First-principles data

With r²SCAN+rVV10, we obtain for the ligand transfer F* + HI → I* + HF, which hands I to a top Si atom (originally bonded to 3 O and 1 F) on amorphous SiO2 with 4.1×10¹⁴ F atoms/cm² (simulation cell with a 1.45 nm² cross-section parallel to the surface) (remark: one patch of a glass that a learned potential made; the surface is metastable, as it has a lower form) an atomic charge of the reacting Si atom at the transition state from Bader analysis of 3.20 e, an atomic charge of the reacting F atom at the transition state from Bader analysis of -0.79 e, an atomic charge of the reacting H atom at the transition state from Bader analysis of 0.59 e and an atomic charge of the reacting I atom at the transition state from Bader analysis of -0.46 e.
With HSE06 on r²SCAN geometries, we obtain for a Zn atom (neighbours O at 1.87, 1.90 and 2.05 Å; nearest metal In at 2.78 Å; 2.41 Å from the defect) at an O vacancy holding one H (charge 0; as H on metal; the missing O was bonded to 1 In, 1 Ga and 2 Zn; nearest metals In at 1.6 Å, Zn at 2.3 Å, Zn at 2.4 Å, Ga at 2.4 Å and Ga at 3.5 Å) in amorphous In-Ga-Zn-O (In:Ga:Zn = 1:1:2) (remark: a learned potential made the glass; this form is never the stable one in HSE06) a s contribution to the local spin moment in the PAW sphere of 0.022 electrons, a p-orbital spin population in the atom's PAW sphere of 0.037 electrons and a net spin of d character in the atom's projector augmented-wave sphere of 0.018 electrons.
Calculations on the O atom (of those within 4 Å) whose 1s level changes most at an O vacancy (charge +2) in amorphous In-Ga-Zn-O (In:Ga:Zn = 1:4:1) with LAK ΔSCF on r²SCAN geometries (remark: not checked against measurements; a learned potential made the glass; most sites include a lasting rearrangement of the glass) yield a 1σ width of the O 1s core-level shift (CLS) distribution for 34 sites of 0.51 eV.
With HSE06, we obtain for the Mg–C complex (Mg_Al–C_Al) in corundum (aluminium oxide) (charge +1, spin 1/2, about C1 symmetry, nucleus: O with 2 Al at 1.82 to 1.91 Å and 1 Mg at 1.96 Å, with the most spin) a p-orbital spin population in the atom's PAW sphere of 0.659 electrons.
With LAK on r²SCAN geometries, we obtain for a Zn atom (bonded to 4 O; 3.87 Å from the defect) at an O vacancy holding two H (charge 0; as two H on metals; the missing O was bonded to 4 Zn; nearest metals Zn at 1.6 Å, Zn at 1.8 Å, Zn at 2.3 Å, Zn at 2.6 Å and Zn at 3.4 Å) in amorphous Ga-Zn oxide (Ga:Zn = 1:2) (remark: such values missed their lab check; a learned potential made the glass) a C_Q(⁶⁷Zn) of 27.5 MHz.
Calculations on the reaction Ru(Me-amd)2* → Ru(CH3NC(CH3)NCH2)(Me-amd)* + H* on Al/Ru-terminated RuAl(110) (Me-amd: N,N'-dimethylacetamidinate) with harmonic transition-state theory on optB88-vdW//rev-vdW-DF2 (remark: the same calculation in rev-vdW-DF2 missed its lab check on barriers) yield a base-10 logarithm of the forward reaction rate constant in s⁻¹ at 200 °C of 6.6, a base-10 logarithm of the forward reaction rate constant in s⁻¹ at 300 °C of 7.7, a base-10 logarithm of the forward reaction rate constant in s⁻¹ at 400 °C of 8.5 and a log10(k_rev/s⁻¹) at 300 °C, per site at unit coverages of 4.9.
Calculations on a Sc-on-Al substitution (Sc_Al) in rhombohedral lanthanum aluminum oxide (#167) (charge 0, atom: O with 1 Al at 1.84 Å, 1 Sc at 2.03 Å and 4 La at 2.49 to 2.97 Å, 2.0 Å from the defect) with PBEsol ΔSCF on r²SCAN geometries (remark: such values missed their lab check) yield a binding-energy shift of the O 1s photoemission peak from its position in the defect-free material of -0.14 eV.
With r2SCAN, we obtain for the Nb–Al complex (Nb_Ti–Al_Ti) in tetragonal strontium titanium oxide (charge 0, atom: O with 1 Al at 1.92 Å, 1 Nb at 1.96 Å and 4 Sr at 2.74 to 2.82 Å, 1.9 Å from the defect) a QTAIM atomic charge of O in the ground state of -1.41 e and a change in O Bader charge relative to the perfect crystal of -0.10 e.
With r²SCAN+rVV10, we obtain for one Ne atom in a-Ga2O3 (at one cell's bottleneck, in a ring of 5 Ga and 5 O atoms, centred 1.47 Å from the nearest atom of the undisturbed glass, closest contact Ne to O 2.34 Å) (remark: not checked against measurements; a learned potential made the glass; bonds of the glass change) an overall permeation barrier along the optimal minimum-energy path (MEP) through the glass, referenced to the isolated gas species of 2.03 eV, a migration barrier from the lowest-energy site to the highest saddle point on the most favorable path through the glass of 1.69 eV and a zero-point contribution to the permeation barrier of 0.04 eV.
Calculations on Zn2SnO4 (P4122):Sb_Sn 12.5%, 1.5×10²¹ cm⁻³ (regularly spaced neutral dopants, constrained to the pristine r2SCAN cell, no SO coupling) with LAK on r²SCAN geometries (remark: not checked against measurements) yield a Fermi energy referenced to the CBM (RBA, dopant-free host, same electron density) of 1.361 eV and a rigid-band density of states at the Fermi level of the undoped host at the same electron concentration of 2.2e+21 per eV per cm³.
With r²SCAN ΔSCF, we obtain for an O atom (neighbours Ga at 1.89 Å (which has 5 O), Ga at 2.00 Å (5 O), Zn at 2.06 Å (5 O), Ga at 2.07 Å (5 O); 3.49 Å from the defect) at interstitial H (charge -1; as H on metal; nearest metals Ga at 1.6 Å, Ga at 2.7 Å, Ga at 3.2 Å, Ga at 3.2 Å and Zn at 3.4 Å) in amorphous oxide of Ga and Zn in the atomic ratio 5:1 (remark: not checked against measurements; a learned potential made the glass; usually not the lowest form at this charge; includes a lasting rearrangement of the glass; without the cell's charged background, about 0.2 eV higher per unit of positive charge) an O 1s BE shift vs. mean O BE of the defect-free film of -0.73 eV.
With r²SCAN molecular dynamics, we obtain for the recoil ejection of H from the surface of AlN(10-10), with one F on each top Al and one H on each top N (kick along the outward normal to the H atom, which has 1 H-N bond to the surface and lies 0.64 Å below the highest atom, 0.93 nm² cell at 0 K) (remark: not checked against measurements) a minimum recoil kinetic energy needed to escape the surface of 5.36 eV and a recoil threshold energy normalised by the frozen-atom removal energy of 1.04.
With HISS, we obtain for a Ti-on-Y substitution (Ti_Y) in cubic yttrium(III) oxide (#206) (Y site, CN = 6 (O), d_avg = 2.28 Å, M = 1 μB (q = 0), 2 μB (q = -1)) (remark: a lower electronic state was found; the host also self-traps holes; such values missed their lab check) a photon energy of vertical emission on hole capture at charge -1, if radiative of 4.33 eV.
With TASK, we obtain for O_i near the SiO2/4H-SiC interface, polar (0001) and (000-1) faces (depth 5.0 Å in the amorphous SiO2 from interface 2 with the C-face (000-1) 4H-SiC, bonds to 2 Si when charged 0, to 2 Si when charged -2) (remark: one site in one model; includes a wider rearrangement of the stack; the defect moves or rebonds away from this site; not converged with the cell's size; its depth differs with its charge; the same calculation in HSE06 missed its lab check) a disproportionation energy U_eff for 2 D^q → D^(q+1) + D^(q−1), q = -1 of 0.78 eV.
With r²SCAN+rVV10, we obtain for F/Ag(100) with 3.0 F atoms nm⁻² adsorbed on the originally clean surface (simulation cell with a 1.33 nm² cross-section parallel to the surface) (remark: from a provisional projection) a mean ICOHP of the intact Ag–Ag back bonds before modification, for surface Ag bonded to 1 F of the added atoms of -0.65 eV and an ICOHP_avg,after of retained Ag–Ag back bonds for surface Ag coordinated by 1 added F of -0.61 eV.
With r²SCAN+rVV10//rev-vdW-DF2, we obtain for the reaction MoH2Cp2* → MoH2(cyclo[CCHCHCHCH])(Cp)* + H* on Mo(110) precovered with 11.4 O per nm² (1.75 nm² of surface per periodic cell) (remark: the same calculation in rev-vdW-DF2 missed its lab check on clean surfaces' barriers; the layer has a lower arrangement that the search missed; the barrier may be far too high, as the path may not begin at the reactant's lowest pose) a TS energy vs. gas-phase reactant of -1.69 eV.
With RPBE ΔSCF on r²SCAN+rVV10 geometries, we obtain for an N atom (bonded to 2 C and Al, and to Rh of the surface; one of 3 alike) of intact adsorbed Al(NMe2)3 on bare Rh(111) (coverage 1.01 per nm²) (remark: its lab check passed, but had no case like this) a N 1s binding energy (referenced to the Fermi level, calibrated to one measured line) of 398.61 eV.
With DD-PBE0, we obtain for Cl on O's site in amorphous In-Ga-Zn oxide (In:Ga:Zn = 1:3:2) (at an O site originally bonded to Ga at 1.89 Å, Zn at 1.99 Å, Zn at 1.99 Å, Zn at 2.00 Å) (remark: a learned potential made the glass; not checked against measurements; one site in one model; may include the glass's own relaxation; includes a lasting rearrangement of the glass) a Fermi level, counted upwards from the conduction band minimum, at which the ion takes two electrons and parts into a neutral O vacancy and a distant ion (charge +1) of -0.08 eV.
With DD-r²SCAN, we obtain for a Co-on-B substitution (Co_B) in cubic boron nitride (spin state with total moment 1 μB for defect charge +1 and 2 μB for defect charge 0) a (+/0) defect level above the top of the valence band of 1.24 eV and a (+/0) defect level below the bottom of the conduction band of 5.44 eV.
Calculations on the reaction SiH3CH3* → CH3* + SiH3* on Ni/Si-terminated NiSi(111) precovered with 1.7 CH2CHCH2 per nm² (1.16 nm² of surface per periodic cell) with rev-vdW-DF2 yield a dTS(C-Si), breaking bond of 2.13 Å, an absolute value of the transition-state imaginary frequency, frozen slab of 464 1/cm, a q_Bader(ads) at the TS of -0.24 e and a ZPE correction to Ea,fwd of -0.03 eV.
Calculations on an O atom (bonded to 1 In and 2 Ga; 2.88 Å from the defect) at an O vacancy holding one H (charge -1; as H on metal; the missing O was bonded to 3 Ga; nearest metals Ga at 1.9 Å, Ga at 2.1 Å, Ga at 2.4 Å, Ga at 2.7 Å and Ga at 3.4 Å) in amorphous oxide of In and Ga in the atomic ratio 1:2 with r2SCAN (remark: such values missed their lab check; a learned potential made the glass; it may ionize in a larger cell; metals trap two of the electrons, and in HSE06 such forms are almost never as stable as charge +1) yield a ¹⁷O NMR quadrupolar coupling parameter C_Q of 3.80 MHz and a η (EFG) of 0.53.
With LDA, we obtain for 16-formula-unit rock-salt MgO supercell with 2 Y_Mg and 1 V_Mg (minimum-energy configuration among those sampled, fully optimized, C2 symmetry, a ≤ b ≤ c in pseudocubic notation) (remark: the same calculation in r2SCAN+rVV10 missed its lab check) a frequency of the a-polarised soft phonon of 299 1/cm, a soft-mode wavenumber along b of 292 1/cm, a wavenumber of the soft transverse optical phonon polarised along c of 292 1/cm, a fractional soft-mode contribution to ε_ion along a of 0.12, a soft-mode fraction of the ionic dielectric tensor component ε_ion,bb of 0.12 and a relative contribution of the soft mode to the lattice dielectric constant along c of 0.12.
With r2SCAN, we obtain for an O atom (neighbours In at 2.12 Å (which has 5 O), In at 2.13 Å (5 O), In at 2.16 Å (4 O); 2.64 Å from the defect) at interstitial H (charge -1; as H on metal; nearest metals In at 1.9 Å, In at 2.0 Å, In at 2.8 Å, In at 3.0 Å and In at 3.3 Å) in amorphous In2O3 (remark: not checked against measurements; a learned potential made the glass; usually not the lowest form at this charge; without the cell's charged background, about 0.2 eV higher per unit of positive charge; with the core hole its sign may differ) an initial-state O 1s core-level binding energy shift relative to the O average in the defect-free film of -0.46 eV and an initial-state ΔBE(O 1s) vs. the same atom without the defect of -0.83 eV.
Calculations on the aqueous cleavage of the Hf-O bond of Hf(OH)3-OZr(OH)3 (a cluster model of doped or mixed HfO2) by F⁻ (3 extra explicit H2O, [etchant] = 1 M, incoming ligand coordinates to the metal first) with r²SCAN-D4/SMD//B3LYP-D4 (remark: this method missed its lab check; includes the metal's uptake of water; the metal may hold too few waters; forms with a further bridge, which can be much lower, were left out) yield a relative Gibbs energy of the pre-reactive complex (25 °C, separated reactants as zero) of -58.3 kJ/mol, a Gibbs free energy of the first transition state (Hf-F bond formation) relative to the separated reactants at 25 °C of -38.1 kJ/mol, a Gibbs free energy of the intermediate (bond intact, new non-water ligand on the metal) relative to the separated reactants at 25 °C of -114.0 kJ/mol and a free energy of the second transition state (Hf–O bond breaking) relative to the isolated reactants at 25 °C of -63.1 kJ/mol.